Q: What does HSE06 (partly with r2SCAN force constants) + T-matrix and Boltzmann transport give for a manganese-for-silicon substitution in 4H-CSi (orientation-averaged, quasicubic silicon position in the 4H lattice, net charge -2, 5 unpaired e⁻, defect conc. 1 x 10^20 cm^-3, free-carrier scattering not included) (remark: the same calculation in r2SCAN missed its lab check on dopants that give free carriers; the defect's scattering is probably a little low; leaves out scattering by the defect's spin or reorientation)?
A: The lattice thermal conductivity at 300 K (with only the defect's force-constant change) is 290 W/(m K).